Calculated properties

diffusion of the Co vacancy along the Σ9 (221)[1-10] symmetric tilt grain boundary in fluorite CoSi2 by r²SCAN (remark: not checked against measurements) => barrier height for diffusive migration along [1-10] 1.11 eV, barrier height for diffusive migration along [11-4] 2.16 eV, excess migration barrier over bulk for the easiest direction -1.52 eV, migration barrier in the easiest direction minus the bulk's, plus the segregation energy -2.26 eV
(-131) twin grain boundary in monoclinic HfO₂ by PBEsol (remark: from thin grains and few k-points, so it can be tenths of an eV off) => topmost occupied level with respect to the bulk VBM -0.04 eV, energy of the lowest empty state relative to the bulk conduction-band edge 0.14 eV